DFT results

Ni2Co3Mn (Amm2, orthorhombic) by r2SCAN → net magnetic moment μ 1.71 μ_B/atom
CoZnO2 (Pmmm, orthorhombic) by HSE06 → net magnetic moment μ 0.00 μ_B/atom
PuCl3 (plutonium trichloride), 2D sheet by r2SCAN → net magnetic moment μ 1.25 μ_B/atom
TiCo4Al3 (I4/mmm), at 6 GPa by PBEsol → net magnetic moment μ 0.09 μ_B/atom
Al3Mn (P42/mnm, tetragonal), +1.6% biaxial strain in the (001) plane by PBEsol+SOC → net magnetic moment μ 0.25 μ_B/atom
CoAu3 (Pm-3m) by PBEsol (remark: not the ground state; doubtful) → net magnetic moment μ 0.42 μ_B/atom
FePt5Zn4 (P4/mmm) by HSE06 → net magnetic moment μ 0.40 μ_B/atom
NiCo2Ge3 (P4/mmm, tetragonal) by PBEsol+SOC → net magnetic moment μ 0.21 μ_B/atom
IrPt9Mg2 (P4/mmm, tetragonal) by PBEsol (remark: doubtful) → net magnetic moment μ 0.07 μ_B/atom
PtFeO3 (Cmmm, orthorhombic) by r2SCAN → net magnetic moment μ 0.62 μ_B/atom
TiVSTe3 (P3m1) by HSE06 → net magnetic moment μ 0.28 μ_B/atom
Tl3Er (Pm-3m, cubic) by r²SCAN+rVV10 (remark: not the ground state) → net magnetic moment μ 0.65 μ_B/atom
Ti2Fe2Rh2SiAl (P-4m2, tetragonal), on the lattice of Ti2Fe2Rh2GaAl by AM05 → net magnetic moment μ 0.12 μ_B/atom
Fe4Ni2AlGa (P-4m2) by PBEsol → net magnetic moment μ 1.17 μ_B/atom
MoMgF6 (R-3, rhombohedral) by HSE06 → net magnetic moment μ 0.25 μ_B/atom
Ni2PdPt2Fe2 (C2/m, monoclinic), -0.5% uniaxial strain along [001] by BEEF-vdW → net magnetic moment μ 1.16 μ_B/atom
Cu3O2 (R-3m, rhombohedral) by r2SCAN → net magnetic moment μ 0.19 μ_B/atom
AgGdMg2 (I4/mmm, tetragonal), at 3 GPa by PBEsol → net magnetic moment μ 0.00 μ_B/atom
V3S2Te4 (P3m1), spins ferromagnetic by rev-vdW-DF2 → net magnetic moment μ 0.23 μ_B/atom
ordered Cu2Zn0.5Cd0.5O4 (F-43m, cubic) by PBEsol → net magnetic moment μ 0.46 μ_B/atom
PdAuMn (I4mm, tetragonal) by LDA (remark: not the ground state) → net magnetic moment μ 1.33 μ_B/atom
ordered Hf0.75Ti0.25Fe2 (R3m, rhombohedral), -0.75% biaxial strain in the (10-10) plane by r2SCAN (remark: doubtful) → net magnetic moment μ 1.20 μ_B/atom
GaFeInF6 (C2, monoclinic) by PBEsol → net magnetic moment μ 0.44 μ_B/atom
GaCuDy2 (P4/mmm, tetragonal), -2.25% uniaxial strain along [001] by LDA+U (remark: not the ground state) → net magnetic moment μ 2.28 μ_B/atom